Calculated properties

* D0a NbNi3: AM05 average DOS within approximately ±0.2 eV of the Fermi level 0.659 states/eV per atom
* rhombohedral Sc4Au3In (R-3m), (10-10) biaxial strain, ε = -2%: HSE06 average DOS within approximately ±0.2 eV of the Fermi level 0.487 states/eV per atom, strain energy 8.182 meV/atom, average in-plane stress (tensile positive) -3.328 GPa